Calculated properties

* TaW4S8Se2 (Cm): r²SCAN+D3(BJ) V/N 19 Å3/atom
* tetragonal B1 P1 Si2 (I4̄2d): LDA bulk modulus B_0 124 GPa
* cubic Ag1 Pd1 Y2 (Fm3̄m), lead substitutional on silver, 25% Pb doping: r²SCAN+rVV10 electronic density of states near the Fermi level (within about 0.4 eV) 0.646 states/eV per atom
* orthorhombic BeSiN₂ (Pna2₁), antimony substitutional on beryllium, substituted fraction x = 1/8: MVS (remark: doubtful: differences from other cells or methods may come from unequal k-meshes, smearings or other settings) largest local spin magnetic moment μ_spin 0.241 μ_B